compound	system	method	closest-contact distance between adsorbate P and surface H atoms not bonded to each other [Å]	largest P-H bond length change, adsorbed minus free molecule [Å]
PH3 adsorbed on Si(100)-(2×1), with one OH and one H on each dimer, and every OH on the same side of the row	coverage 0.85 per nm², intact	r2SCAN+rVV10	2.30	-0.008